Simulation summary

Task: estimate the TPSS result for TiSnSe₂Te₂ in #6.
Answer: density of electronic states g(E) within roughly 0.4 eV on either side of the Fermi level 0.428 states/eV per atom

Task: estimate the SevenNet-l3i5 (machine-learned potential) result for a neutral Ni-on-Cu antisite in NiCu2 in I4/mmm (27-atom cell, Cu-rich).
Answer: defect formation energy 0.16 eV

Q: What does DFT (PBEsol) give for a Bi-for-W substitution in TaTiW₂ in #10 (25% Bi)?
A: The density of electronic states g(E) within roughly 0.4 eV on either side of the Fermi level is 0.791 states/eV per atom.

Task: estimate the DFT (r2SCAN) result for β-Sn₃N₄ in #176.
Answer: mean atomic volume 16.7 A^3/atom

Q: What does PBE+D3(BJ) give for an atomically thin sheet of CdI2-type PtO₂ (4 layers)?
A: The nearest-neighbor distance averaged over all atoms is 2.042 Å, the vertical height h between the lowest and highest atoms is 14.49 Å and the average interlayer spacing is 4.199 Å.

Task: estimate the DFT (PBE) result for the (112̄0) surface plane of BaSrF₄ in #166 (4.3 Å film).
Answer: conduction band minimum below the vacuum level 1.15 eV

Q: What does DFT (PBEsol) give for a (100) slab of HfTiSi₂ (about 7 Å thick (on the ordered crystal's own axes), with Nb for the outermost Ti)?
A: The E_vac − EF is 4.00 eV.

Q: What does PET-OMat-S (machine-learned potential) give for Ca₂Si₂P₃Br₃ in #8?
A: The ΔHf is -0.72 eV/atom.

Q: What does DFT (PBEsol) give for Sc₂GaN₃ in #164?
A: The mean atomic volume is 10.6 A^3/atom.

Q: What does vdW-DF-cx give for an Al-for-Si substitution (site 1 of 3) in Ge₄Si₃C in #160 (1 in 12) (remark: doubtful: it includes the strain energy of another functional's geometry)?
A: The substitution energy is -1.19 eV.

Task: estimate the DFT (PBE) result for the (100) surface of V3B4 in Immm (7.4 Å film).
Answer: density of electronic states g(E) within roughly 0.2 eV on either side of the Fermi level 0.435 states/eV per atom

Q: What does DFT (r2SCAN) give for the (110) surface plane of elpasolite K₂NaAlF₆ (5.7 Å film)?
A: The conduction band minimum below the vacuum level is 1.41 eV.